Task: estimate the rev-vdW-DF2 result for one rhodium atom incorporated on the tantalum sublattice of TaSi₂ at 0.8 Å below the silicon-terminated (101̄2) face.
Answer: Rh height above the topmost atoms of the clean surface -1.06 Å, shift of Rh from its lattice site 0.28 Å, distance between Rh and the closest Si atom 2.39 Å, distance between Rh and the closest Ta atom 3.00 Å, Bader charge on Rh -0.83 e and maximum displacement of the host atoms 0.49 Å